Computed values

Crystal  Symmetry  System  Method  Electronic density of states near the Fermi level (within about 0.4 eV) [states/eV per atom]
Sc₈CAs₃S₃  R-3m, no. 166  Ge_As, sublattice concentration 1/6  PBEsol  0.517